Calculated properties

formula & symmetry & system & theory & remark & result \\
\hline
Ir & Fm-3m & C interstitial migration, at the highest saddle for diffusion in three dimensions, C next to 3 Ir & r²SCAN & - & shortest C-Ir distance 1.86 Å; distance of C from the nearest ideal Ir site 1.59 Å; length of C's hop 1.66 Å \\
aqueous cleavage of the Si-O bond of Si((CH2)3NH2)(OH)2-OSiH3 (a cluster model of a low-k film or a silane's monolayer) by HF & - & 3 further explicit waters, etchant at 1 mol/L, associative path & ωB97M-V/SMD//B3LYP-D4 & this method missed its lab check & electronic energy of the reactant complex relative to the separated reactants -90.4 kJ/mol; electronic energy of the first transition state relative to the separated reactants (Si-F forms) -56.9 kJ/mol; electronic energy of the intermediate relative to the separated reactants (adduct) -67.8 kJ/mol; electronic energy of the second transition state relative to the separated reactants (Si-O breaks) -42.4 kJ/mol; electronic energy of the product complex relative to the separated reactants -68.6 kJ/mol \\
gas-phase reaction AuMe(CNMe) → AuMe + CNMe & - & CNMe: methyl isocyanide & r²SCAN-D4//PBE0-D3(BJ) & this method missed its lab check & bond dissociation enthalpy at 298 K 185.2 kJ/mol \\
PtAl & P213 & free-standing 1.13 nm thick (111) film, 16 atomic layers, unlike faces with the top one Pt-terminated and cut 0.87 Å above the next Al layer, 300 K, current along [10-1] & r²SCAN & not checked against measurements & ballistic conductance per width (Fermi level shifted by -0.2 eV) 3.46 G₀/nm; ballistic conductance per width (Fermi level shifted by -0.1 eV) 3.08 G₀/nm; ballistic conductance per width (Fermi level shifted by +0.1 eV) 3.63 G₀/nm; ballistic conductance per width (Fermi level shifted by +0.2 eV) 3.08 G₀/nm \\
amorphous organosilicate dielectric (SiCOH) averaging 0.67 methyl groups per silicon atom (simulated as Si27C18O45H54) & - & reaction Si-CH3 + H2O → Si-OH + CH4 of one molecule with one Si-CH3 bond, at one 1.83 Å bond picked as typical, with the attacked Si bonded to 3 O and 1 C, and the leaving C to 3 H and 1 Si at angles of 108°, 111° and 113° to the bond & r²SCAN+rVV10 & this method missed its lab check on reaction energies; the glass is a bond-switching model & reaction energy (from the free gas and the empty glass, with the by-product removed to the gas, negative if favourable) -1.31 eV \\
gas-phase dissociation TiF4(SMe2) → TiF4 + Me2S & - & - & r²SCAN-D4//ωB97X-D3(BJ) & not checked against measurements & bond dissociation energy at 0 K 0.58 eV \\
Mo & Im-3m & in hydrostatic tension & r²SCAN & not checked against measurements; approximate; only a few wavevectors were tested & true stress at the first instability (by a soft phonon) 32.5 GPa; engineering mean linear strain at the first instability 5.9 % \\
a-InGaZnO4 (low density, 5.24 g/cc) & - & Ga atom (bonded to 4 O; 4.00 Å from the defect) at an O vacancy (charge 0; the missing O was bonded to 2 Ga and 2 Zn; nearest metals Ga at 1.5 Å, Ga at 1.6 Å, Zn at 2.5 Å, Zn at 3.3 Å and Zn at 3.6 Å) & HSE06 on r²SCAN geometries & such values missed their lab check; a learned potential made the glass & quadrupole coupling C_Q of ⁷¹Ga 22.4 MHz \\
Ba3Rh4Ge16 & I4/mmm & r2SCAN structure & LAK & - & mean Fermi velocity 4.42 ×10⁵ m/s \\
ligand-exchange pathway from TaF5 + SiCl4 to TaClF4 + SiCl3F in the gas phase & - & - & ωB97X-D3(BJ) & - & Ta-Cl distance (new bond in the first product) 2.27 Å; Ta-Cl Mayer bond order (new bond in the first product) 1.19; Hirshfeld charge on the Ta in the first product 0.93 e; Si-F distance (new bond in the second product) 1.58 Å; Si-F Mayer bond order (new bond in the second product) 1.18; Hirshfeld charge on the Si in the second product 0.42 e \\
corundum (Al2O3) & - & V(O)–Si(Al) pair, charge -2, spin 1/2, about C1 symmetry, nucleus: O with 4 Al at 1.87 to 1.94 Å, 3.36 Å from the atom with the most spin & r²SCAN on HSE06 geometries & the sign means little, as η is near 1 & quadrupole coupling eQVzz/h of ¹⁷O 2.19 MHz \\
Si(CH3)2(OH)–OSiH3 + H3PO4 (aqueous Si–O cleavage, low-k organosilicate cluster model) & - & 3 further explicit waters, etchant at 1 mol/L, direct path with no adduct & ωB97M-V/SMD//B3LYP-D4 & this method missed its lab check & Gibbs energy of the reactant complex relative to the separated reactants (25 °C) 21.3 kJ/mol; Gibbs energy of the transition state relative to the separated reactants (Si-O forms, Si-O breaks and 2 H transfers, 25 °C) 97.7 kJ/mol; Gibbs energy of the product complex relative to the separated reactants (25 °C) 19.6 kJ/mol \\
otherwise H-covered Si(110) & - & band of the antisymmetric Si-Cl stretch of Cl bonded to Si (2 modes per cell) at the reacting site after the step SiHCl3(g) → SiCl3* + H* (at two bonded surface atoms (bare Si and bare Si)), 1.3 nm² cell & GGA-PBEsol & not checked against measurements; the product may have lower forms & infrared intensity (per cell, field normal to the surface) 0.3 km/mol \\
vacuum-separated ZrO2 (111) slab containing 6 cation planes and constructed from the non-centrosymmetric orthorhombic structure (space group Pca2_1) & - & polar axis c, bare & r²SCAN on r²SCAN+rVV10 geometries & not checked against measurements; includes the effect of the field from its faces' net charge & excess energy per surface area (mean of both faces, relative to the crystal) 1.375 J/m²; energy relative to the bulk monoclinic (P21/c) phase 377.3 meV per cation \\
gaseous As(OH)2 & - & name: dihydroxoarsenic & r²SCAN-D4//ωB97X-D3(BJ) & not checked against measurements & vertical ionization energy 7.83 eV; adiabatic ionization energy 7.56 eV; vertical electron affinity 0.13 eV; adiabatic electron affinity 0.68 eV; anion vertical detachment energy 0.90 eV \\
a-HfO2-coated a-In2O3 & - & model's only O atom bonded to two Hf in the amorphous HfO2 in a stack & PBEsol on HSE06 geometries & atoms' shifts narrowly missed their lab check; one small model of the interface; includes this model's interface dipole & initial-state O 1s binding-energy shift (relative to the mean line inside the amorphous In2O3) -0.18 eV \\
SnMo6Se8 Chevrel phase & - & r2SCAN structure & HSE & - & product ρλ of resistivity and mean free path (constant mean free path, along a) 77.9 ×10⁻¹⁶ Ω m²; product ρλ of resistivity and mean free path (constant mean free path, along c) 55.3 ×10⁻¹⁶ Ω m²; product ρλ of resistivity and mean free path (constant mean free path, from the conductivity's mean over directions) 68.5 ×10⁻¹⁶ Ω m² \\
zinc-blende GeSi & F-43m & Zn on Ge's site, ordered model, charge -2, no free-carrier scattering & HSE06 (partly with r²SCAN force constants) + T-matrix and Boltzmann transport & the same calculation in r2SCAN missed its lab check on dopants that give free carriers; the real, disordered material conducts heat much less well & lattice thermal conductivity at 300 K (1e17 defects/cm³) 133 W/(m K); lattice thermal conductivity at 300 K (1e18 defects/cm³) 132 W/(m K); lattice thermal conductivity at 300 K (1e19 defects/cm³) 123 W/(m K); lattice thermal conductivity at 300 K (1e20 defects/cm³) 86.0 W/(m K); lattice thermal conductivity at 300 K (1e21 defects/cm³) 37.8 W/(m K) \\
α-cristobalite SiO2(101) slab bearing 4.9 single silanols (≡Si-OH) per square nanometer of surface & - & band of the antisymmetric deformation of CH3 bonded to C (4 modes per cell) at the reacting site after the step O-H* + Hf(MeCp)2Me(OMe) → O-Hf(MeCp)2(OMe)* + CH4, 1.6 nm² cell & r²SCAN+rVV10 & such values missed their lab check in r2SCAN+rVV10; the product may have lower forms & harmonic wavenumber (intensity-weighted mean) 1477 cm-1; harmonic wavenumber with D in place of H 1056 cm-1 \\
wurtzite GaN co-doped with Mg (25% of cation sites) and Ta (12.5% of cation sites) & - & stress-free, one quasi-random Ga30Mg12Ta6N48 cell & GGA-PBEsol & the same calculation in r2SCAN+rVV10 missed its lab check & optical permittivity perpendicular to c 6.04; optical permittivity along c 6.31 \\
wet-etch step in which aqueous HF2⁻ breaks the Ge-Si bond of the SiGe cluster model GeH(SiH3)2-SiH3 & - & 3 further explicit waters, etchant at 1 mol/L, direct path with no adduct & ωB97M-V/C-PCM//B3LYP-D4 & this method missed its lab check & Gibbs energy of the reactant complex relative to the separated reactants (25 °C) 40.3 kJ/mol; Gibbs energy of the transition state relative to the separated reactants (Si-F forms, Ge-F forms, Ge-Si breaks and H transfer, 25 °C) 174.0 kJ/mol; Gibbs energy of the product complex relative to the separated reactants (25 °C) 32.8 kJ/mol \\
180° domain boundary on (21-30) in wurtzite CuBr & - & an IDB* with a kink every 2½ cells, whose step moves those kinks & r²SCAN & not checked against measurements & wall energy 11.6 mJ/m²; barrier for the whole wall to move one step 32.1 mJ/m²; change in polarization across the wall 59.3 μC/cm² \\
vacuum-separated Hf0.5Zr0.5O2 (011) slab containing 8 cation planes and constructed from the non-centrosymmetric orthorhombic structure (space group Pca2_1) & - & polar axis c, Hf and Zr in alternate planes, with 3 HCl taken up on each face per 37 Å² cell & r²SCAN on r²SCAN+rVV10 geometries & not checked against measurements; includes the effect of the field from its faces' net charge; it may have no barrier to the lower form; only metastable & excess energy per surface area (mean of both faces, relative to the crystal and free HCl at 0 K) 0.107 J/m²; energy relative to the bulk monoclinic (P21/c) phase and free HCl at 0 K 85.8 meV per cation \\
2H-WS2 & P63/mmc & Pd(i) center, in the growth that favours it most, with chemical potentials relative to the elements of -0.04 eV for Pd & r²SCAN+rVV10 with HSE06 band edges & a lower state may be missing; not checked against measurements & formation energy with Fermi level at valence band top (charge 0) 1.47 eV; formation energy with Fermi level in mid gap 1.47 eV \\
amorphous In-Ga-Zn oxide (In:Ga:Zn = 1:3:6) & - & H atom (of a hydroxyl; nearest O at 0.970 and 2.25 Å; its O has Zn at 1.97 Å (which has 4 O), In at 2.14 Å (5 O)) at interstitial H (charge +1; as a hydroxyl; nearest metals Zn at 2.5 Å, Zn at 2.5 Å, In at 2.7 Å, Ga at 2.9 Å and Zn at 3.0 Å) & r²SCAN & such values missed their lab check, which had only other elements; a learned potential made the glass; the structure isn't a minimum in HSE06 & quadrupole coupling C_Q of ²H 0.286 MHz; field-gradient asymmetry η 0.09 \\
non-crystalline In–Ga–Zn oxide with [In]:[Ga]:[Zn] = 3:1:2 & - & H atom (of a hydroxyl; nearest O at 0.967 and 2.27 Å; its O has Zn at 1.99 Å (which has 5 O), In at 2.21 Å (6 O), In at 2.45 Å (6 O)) at interstitial H (charge +1; as a hydroxyl; nearest metals Zn at 2.5 Å, Ga at 2.5 Å, In at 2.6 Å, In at 2.8 Å and In at 2.9 Å) & r²SCAN & such values missed their lab check, which had only other elements; a learned potential made the glass & quadrupole coupling C_Q of ²H 0.293 MHz; field-gradient asymmetry η 0.03 \\
gas-phase ion-pair formation e⁻ + (SiH2O)3 → H5O3Si3⁺ (SMILES O1[SiH]O[SiH2]O[SiH2]1) + H⁻ + e⁻ & - & parent molecule: cyclotrisiloxane & r²SCAN-D4//ωB97X-D3(BJ) & not checked against measurements & thermochemical threshold energy at 0 K 10.03 eV \\
acac ligand loss from Al(N(CH3)2)2(acac)* to give Al(N(CH3)2)2* and acac* on the Al/Rh termination of RhAl(110) & - & acac: acetylacetonate & r²SCAN+rVV10//rev-vdW-DF2 & this method puts whole depositions too far uphill & reaction energy (each species adsorbed separately) 0.58 eV \\
surface formed by adsorbing HF on bare GaN(10-10) at an areal density of 2.0 nm⁻² & - & 0.99 nm² cell & r²SCAN+rVV10 & - & mean Bader charge before the modification (surface Ga bonded to 1 F of the added atoms) 1.55 e; mean Bader charge after the modification (surface Ga bonded to 1 F of the added atoms) 1.80 e; mean length of the intact back bonds to N before the modification (surface Ga bonded to 1 F of the added atoms) 1.867 Å; mean length of the intact back bonds to N after the modification (surface Ga bonded to 1 F of the added atoms) 1.931 Å \\
the gas-phase reaction Rh(dmap)3 + H2 → RhH(dmap)2 + Hdmap & - & dmap: 1-dimethylamino-2-propoxo & r²SCAN-D4//PBE0-D3(BJ) & not checked against measurements & reaction enthalpy at 298 K -8.4 kJ/mol \\
O interstitial in amorphous In2O3 & - & at a site where it rests at charge 0 as a peroxide ion, with O bonded to In at 2.20 Å, In at 2.49 Å, In at 2.58 Å, In at 2.65 Å, and O bonded to In at 2.21 Å, In at 2.27 Å, In at 2.31 Å, Fermi level at the conduction band minimum, against ½O2 & HISS & a learned potential made the glass; not checked against measurements, and a related check on crystals missed; a single hole may be bound too weakly; one site in one model & formation energy (charge -1) 0.87 eV \\
reaction 5/2 [Al(N(CH3)2)3]2(g) + TaBr5(g) → Ta(s) + 5 Al(N(CH3)2)2Br(g) + 5 CH3NCH2(g) + 5/2 H2(g) & - & - & rev-vdW-DF2 & this method missed its lab check, putting depositions too far uphill & electronic reaction energy 10.30 eV; reaction free energy with each gas at 1 bar (200 °C) 1.81 eV; reaction free energy with each gas at 1 bar (300 °C) 0.26 eV; reaction free energy with each gas at 1 bar (400 °C) -1.29 eV \\